Computed values

We ran B3LYP-D4/C-PCM on the first transition state in the aqueous cleavage of the B-O bond of B(OH)2-OSi(OH)3 (a cluster model of borosilicate glass) by F⁻ (1 further explicit water, etchant at 1 mol/L, associative path; at this point: B-F forms) and found that its internuclear distance of the scissile B–O bond to the leaving group is 1.401 Å, its imag. freq. (abs. value) is 237 cm-1, its length of the forming B–F bond is 2.043 Å and its ∠(forming bond, bond to LG) is 97 °.

When wurtzite Al0.67Sc0.33N with Ca on 8.33% of the cation sites and Ti on 8.33% of the cation sites (stress-free, one quasi-random Al24Sc16Ti4Ca4N48 cell) is calculated with PBEsol (remark: not checked against measurements), the lattice parameter a is 3.367 Å and the c-axis length is 4.913 Å.

We ran transition-state theory on r2SCAN+rVV10 on the reaction Si-O + NH3 → Si-NH2 + H-O of one molecule with one Si-O bond in vitreous CaMgSi2O6 (single reaction site picked for a low TS: breaking bond 1.7 Å, first shell of attacked Si 5 O, first shell of leaving O 2 Si, angle at leaving atom 126°) (remark: not checked against measurements; a learned potential made the glass; other bonds change too; includes the molecule's move from another atom, where it may react more easily; rough, as the saddle's unstable mode wasn't resolved; no tunnelling or back reaction) and found that its log10 prefactor (s⁻¹, incl. ZPE term, 25 °C) is 13.3, its log10 prefactor (s⁻¹, incl. ZPE term, 400 °C) is 13.0 and its log10 prefactor (s⁻¹, incl. ZPE term, 900 °C) is 12.9.

When an extra Sb atom in amorphous TiN (relaxed from the largest voids, mean over sites) is calculated with r2SCAN (remark: a learned potential made the glass), the electrons lost by Sb at the lowest-barrier hop's transition state (Bader analysis) is -0.36 e, the Bader volume of Sb at the saddle point of the lowest-barrier hop is 25.7 Å3, the on-site magnetic moment of antimony at the saddle point of the lowest-activation-energy hop is 0 μB and the dNN(Sb) at the saddle point of the lowest-barrier hop is 2.25 Å.

We ran HSE06 ΔSCF on r2SCAN+rVV10 geometries on a Ga atom (in C4H10Ga; bonded to 2 C, and to 2 Ge of the surface) of reacted GaEt3 (split into C4H10Ga (on Ge) and C2H5 (on Ge)) on bare Ge(100) p(2×2) surface with tilted dimers (adsorbed at an areal density of 0.78/nm²) (remark: not checked against measurements; other products may be lower) and found that its shift in Ga 2p3/2 binding energy from Ga bonded to 3 C in gas-phase GaEt3 is -1.83 eV.

We ran DD-PBE0 on HSE06 geometries on an Al substitutional on Si adjacent to a vacancy on the O sublattice in zircon-type ZrSiO4 (charge +2, spin 1/2, about C1 symmetry, nucleus: O with 1 Si at 1.62 Å and 2 Zr at 2.18 to 2.28 Å, 2.45 Å from the atom with the most spin) and found that its isotropic part of the ¹⁷O hyperfine tensor is -4.33 MHz, its anisotropic part b of the ¹⁷O hyperfine interaction (A∥ = a_iso + 2b) is -2.39 MHz and its net unpaired spin inside the atomic Voronoi polyhedron is 0.011 electrons.

We ran transition-state theory on ωB97M-V//r2SCAN+rVV10 on the reaction H2(g) + CH3* → H* + CH4(g) (exchange with a surface group; the molecule's H atom bonds to the surface group's C atom, and the rest of the molecule stays on the surface) at a surface In atom on otherwise adsorbate-free InP(110) surface (H bonded to a neighbouring P, A = 1.47 nm² per cell) (remark: not checked against measurements) and found that its common logarithm of the barrier-crossing frequency per free site, in s⁻¹, from the gas at 1 Torr and 400 °C is -7.3, its common logarithm of the barrier-crossing frequency per free site, in s⁻¹, from the gas at 1 Torr and 550 °C is -5.4 and its common logarithm of the barrier-crossing frequency per free site, in s⁻¹, from the gas at 1 Torr and 700 °C is -4.0.

We ran r2SCAN on r2SCAN+rVV10 geometries on a Cl atom (bonded to 2 Hf of the surface) of reacted SiH3Cl (split into SiH3 (on O) and Cl (on Hf)) on bare (-111) surface of monoclinic HfO2 (adsorbed at an areal density of 0.76/nm²) (remark: other products may be lower) and found that its Bader atomic charge q(Cl) in the electronic ground state is -0.71 e, its q_Bader(Cl) with the core hole (hole charge included) is 0.03 e and its Bader electron gain ΔN of the adsorbate in response to core ionization (overestimates the transferred charge) is 0.24.